First-principles data

VSbO5 in C2/c, #15 by DFT (PBEsol) => harmonic average of the effective mass of holes over crystal directions 3.476 m0
Na3TaSe2S2 in Fmm2, #42 by HISS (remark: doubtful) => harmonic average of the effective mass of holes over crystal directions 1.682 m0